Calculated properties

cadmium tin antimonide CdSnSb2, film with its surfaces parallel to the (110) planes, ≈14-Å-thick layer; PBEsol; conduction band minimum below the vacuum level: 4.4 eV
cesium thallium manganese chloride Cs2TlMnCl6, film with its surfaces parallel to the (110) planes, ≈8-Å-thick layer with the outermost Cl substituted by F, indices in the ordered crystal's lattice basis; LDA; conduction band minimum below the vacuum level: 4.4 eV
potassium silver carbide KAgC2 [P4/mmm], (110)-oriented surface, 6.0 Å thick; TASK; conduction band minimum below the vacuum level: 1.2 eV
BaSrCdPBi [Cmc21], (100) surface, 6.9 Å film; PBEsol; conduction band minimum below the vacuum level: 3.3 eV
ZnSbI [Cmcm], sheet, 2 layers; HSE12+SOC; conduction band minimum below the vacuum level: 3.8 eV
InBN2 [I-42d], (110) surface, 6.3 Å film; HSEsol; conduction band minimum below the vacuum level: 3.8 eV
ordered Mg0.4Zn0.6S0.2Se0.8(11-20) slab [R3m], 8.0 Å thick; PBEsol; conduction band minimum below the vacuum level: 3.7 eV
Mg2SeI2 [R-3m], two-dimensional structure, 1 ML; HSE06+D3; conduction band minimum below the vacuum level: 3.2 eV
ordered AlAs0.5Sb0.5(010) slab [Pmc21], 7.2 Å thick; optB88-vdW; conduction band minimum below the vacuum level: 3.9 eV
In2GaP2As [Cm], (010) surface, 6.1 Å film; LDA; conduction band minimum below the vacuum level: 4.7 eV
K2Pd3Te4 [Fmmm], (001) surface, 13.5 Å film; r2SCAN+SOC; conduction band minimum below the vacuum level: 3.0 eV
silicon(110) slab [P21/m], H-passivated thin film, t = 9.7 Å; WC; conduction band minimum below the vacuum level: 3.7 eV